{"compound": "Pb4AgAu3", "space_group": "R3m", "method": "LAK", "density of states within about 0.2 eV of the Fermi energy [states/eV per atom]": 0.460}
{"compound": "Zn5Zr4Hf", "space_group": "P4/mmm", "method": "DFT-PBEsol", "density of states within about 0.2 eV of the Fermi energy [states/eV per atom]": 0.274, "Voigt–Reuss–Hill shear modulus [GPa]": 51.30, "Hill-averaged Young's modulus [GPa]": 134.8, "elastic stiffness coefficient c11 [GPa]": 155.8, "elastic stiffness coefficient c12 [GPa]": 101.8, "elastic stiffness coefficient c13 [GPa]": 103.1}
{"compound": "Cu3NbTi4", "space_group": "P4/mmm", "method": "DFT-PBEsol", "density of states within about 0.2 eV of the Fermi energy [states/eV per atom]": 1.141, "spin polarisation of the electronic states near the Fermi level [%]": 1.06, "largest local magnetic moment (spin contribution) [μB]": 0.588}
{"compound": "Pt2Pd5", "space_group": "C2/m", "system": "+2% biaxial strain in the (001) plane", "method": "DFT (r2SCAN)", "density of states within about 0.2 eV of the Fermi energy [states/eV per atom]": 1.870, "strain energy [meV atom⁻¹]": 6.544, "average in-plane stress (tensile positive) [GPa]": 3.286}
{"compound": "half-Heusler BiPtTb", "system": "lattice parameters set to TbPtSb values", "method": "hybrid DFT (HSE06)", "density of states within about 0.2 eV of the Fermi energy [states/eV per atom]": 0.010, "largest local magnetic moment (spin contribution) [μB]": 5.934}
{"compound": "CuPd5", "space_group": "Cmmm", "system": "biaxially strained by +1.5% in the (001) plane", "method": "DFT (LDA)", "density of states within about 0.2 eV of the Fermi energy [states/eV per atom]": 1.399}
{"compound": "Zr2NbSiC4", "space_group": "P3m1", "method": "hybrid DFT (HSE06)", "density of states within about 0.2 eV of the Fermi energy [states/eV per atom]": 0.336}
{"compound": "Ir2Co3Si5", "space_group": "C2/m", "method": "DFT (r2SCAN)", "density of states within about 0.2 eV of the Fermi energy [states/eV per atom]": 0.465}
{"compound": "Hf3Pt", "space_group": "Cmcm", "method": "BEEF-vdW", "density of states within about 0.2 eV of the Fermi energy [states/eV per atom]": 1.135}
{"compound": "NiFe3N4", "space_group": "P-43m", "method": "DFT-PBEsol", "density of states within about 0.2 eV of the Fermi energy [states/eV per atom]": 0.593}
{"compound": "Ag2Cu3Pt4", "space_group": "Imm2", "method": "vdW-DF", "density of states within about 0.2 eV of the Fermi energy [states/eV per atom]": 0.688}
{"compound": "Lu4FeZn3", "space_group": "P4/mmm", "method": "DFT-PBEsol", "density of states within about 0.2 eV of the Fermi energy [states/eV per atom]": 0.743, "Voigt–Reuss–Hill shear modulus [GPa]": 41.92, "Hill-averaged Young's modulus [GPa]": 107.6, "elastic stiffness coefficient c11 [GPa]": 131.7, "elastic stiffness coefficient c12 [GPa]": 53.85, "elastic stiffness coefficient c13 [GPa]": 66.03}
{"compound": "bcc tantalum metal", "system": "shear strain of +2.25% between the [001] and [110] directions", "method": "DFT (LDA)", "density of states within about 0.2 eV of the Fermi energy [states/eV per atom]": 1.315, "mean Fermi speed [10⁵ m/s]": 6.191, "strain energy [meV atom⁻¹]": 2.369, "stress in shear [GPa]": 1.863}
{"compound": "Pd4CuIn5", "space_group": "P3m1", "system": "+2% biaxial strain in the (0001) plane", "method": "DFT (r2SCAN)", "density of states within about 0.2 eV of the Fermi energy [states/eV per atom]": 0.409, "strain energy [meV atom⁻¹]": 0.436, "average in-plane stress (tensile positive) [GPa]": 0.452}
{"compound": "Ni2Pb3O5", "space_group": "Cmmm", "method": "r2SCAN+rVV10", "density of states within about 0.2 eV of the Fermi energy [states/eV per atom]": 0.321, "largest local magnetic moment (spin contribution) [μB]": 0.337}
{"compound": "CoNb3", "space_group": "P4/mmm", "method": "AM05+SOC", "density of states within about 0.2 eV of the Fermi energy [states/eV per atom]": 0.897, "largest local magnetic moment (spin contribution) [μB]": 1.003, "largest single-atom μ_orb (magnitude) [μB]": 0.059}
{"compound": "CoMo2", "space_group": "I4/mcm", "method": "DFT (r2SCAN)", "density of states within about 0.2 eV of the Fermi energy [states/eV per atom]": 1.031}
{"compound": "Fe3PtNi2", "space_group": "Cmmm", "method": "AM05", "density of states within about 0.2 eV of the Fermi energy [states/eV per atom]": 0.621, "spin polarisation of the electronic states near the Fermi level [%]": -40.81, "largest local magnetic moment (spin contribution) [μB]": 2.682}
{"compound": "UV2", "space_group": "Fd-3m", "method": "HSEsol", "density of states within about 0.2 eV of the Fermi energy [states/eV per atom]": 1.314}
{"compound": "WIrNi2Ge2", "space_group": "P4mm", "method": "DFT (r2SCAN)", "density of states within about 0.2 eV of the Fermi energy [states/eV per atom]": 0.704}
{"compound": "LaAu4Zn3", "space_group": "P4/mmm", "method": "MS-B86bl", "density of states within about 0.2 eV of the Fermi energy [states/eV per atom]": 0.469}
{"compound": "Pd", "space_group": "Im-3m", "method": "DFT (LDA)", "density of states within about 0.2 eV of the Fermi energy [states/eV per atom]": 1.181, "mean Fermi speed [10⁵ m/s]": 5.168}
{"compound": "NiCoP", "space_group": "P4/nmm", "system": "+3% equibiaxial strain in (100), other strain components zero", "method": "hybrid DFT (HSE06)", "remark": "doubtful: the average over energy may be far from the value at the Fermi level itself, and can even change the other way", "density of states within about 0.2 eV of the Fermi energy [states/eV per atom]": 0.084}
{"compound": "GeCSn6", "space_group": "Cmm2", "method": "DFT-PBEsol", "remark": "doubtful", "density of states within about 0.2 eV of the Fermi energy [states/eV per atom]": 0.250}